DFT results

PBEsol predicts that the (100) FeNiTlS2 surface (I-4m2, No. 119) (3.7 Å film) (remark: not the ground state) has a surface energy σ of 0.61 J/m2.

PBE gives the (10-10) surface of anti-CdI2-type Ti2O (P-3m1) (12.9 Å film) a surface energy σ of 2.61 J/m2.

PBEsol predicts that the (001) surface of marcasite FeTe2 (Pnnm) (7.8 Å film) (remark: doubtful: it includes the strain energy of another functional's geometry) has a surface energy σ of 1.15 J/m2.

RPBE gives the (110) TiMoSi4 surface (F222, No. 22) (6.1 Å film) (remark: doubtful: it includes the strain energy of another functional's geometry) a surface energy σ of 2.14 J/m2.